First-principles data

GePb2C3 (P3m1) was studied in rev-vdW-DF2, where its mass per unit volume equals 8.756 g/cm^3, its mean NN distance equals 2.065 Å, its lattice parameter a equals 3.121 Å, its cell parameter along the c axis equals 11.76 Å and its mean distance between the Pb site and its first-shell neighbors equals 2.324 Å.
thallium telluride (Tl$_2$Te$_5$) (I4/m) was studied in GGA-PBEsol, where its mass per unit volume equals 7.404 g/cm^3, its mean NN distance equals 2.923 Å, its lattice parameter a equals 7.965 Å, its cell parameter along the c axis equals 7.402 Å and its mean distance d$_{avg}$ of the 4 nearest atoms from the Tl site equals 2.908 Å.
Measurements on BiAlO3 (perovskite, R3c) find a density of 8.201 g/cm³ (from unit-cell volume). bismuth aluminum oxide (BiAlO$_3$) (R$\bar{3}$c) was studied in GGA-PBE, where its mass per unit volume equals 8.501 g/cm^3, its mean NN distance equals 2.025 Å, its lattice parameter a equals 5.419 Å, its cell parameter along the c axis equals 13.08 Å and its mean distance d$_{avg}$ of the 3 nearest atoms from the Bi site equals 2.388 Å.
hafnium molybdenum silicide (HfMoSi$_4$) (Cmme) was studied in r²SCAN, where its mass per unit volume equals 7.284 g/cm^3, its mean NN distance equals 2.608 Å, its lattice parameter a equals 4.622 Å, its b-axis lattice constant equals 8.148 Å, its cell parameter along the c axis equals 9.364 Å and its mean distance d$_{avg}$ of the 10 nearest atoms from the Hf site equals 2.745 Å.
L10 PdPt (P4/mmm) was studied in DFT-LDA, where its mass per unit volume equals 17.28 g/cm^3 and its mean NN distance equals 2.735 Å.
Within PBE+D3(BJ), GaB3N2P2 (P3m1) is found to have a mass per unit volume of 3.416 g/cm^3, a mean NN distance of 1.827 Å, a lattice parameter a of 2.558 Å, a cell parameter along the c axis of 16.48 Å and a mean distance between the Ga site and its first-shell neighbors of 2.164 Å.
Experiment gives PdSi (MnP type, Pnma) a density of 7.693 g/cm³ (X-ray density). PdSi (F$\bar{4}$3m) was studied in GGA-PBEsol, where its mass per unit volume equals 5.729 g/cm^3.
Within GGA-PBEsol, RhCuAl$_4$ intermetallic (Cmmm) is found to have a mass per unit volume of 4.635 g/cm^3, a mean NN distance of 2.521 Å, a lattice parameter a of 5.465 Å, a b-axis lattice constant of 8.471 Å, a cell parameter along the c axis of 4.246 Å and a mean distance d$_{avg}$ of the 10 nearest atoms from the Rh site of 2.566 Å.